Computed values

Crystal  Case  Functional  Remark  Isotropic hyperfine coupling constant of ¹⁷⁷Hf [MHz]  b(¹⁷⁷Hf) in A∥ = a + 2b [MHz]
m-HfO2  copper atom occupying a hafnium lattice site (CuHf), charge 0, spin 1/2, about C1 symmetry, nucleus: Hf with 7 O at 2.04 to 2.25 Å, 3.49 Å from the atom with the most spin  DFT-HSE06  hardly checked against measurements for such a metal; a lower, rearranged state exists; the isotropic part lacks core polarization  -5.62  0.35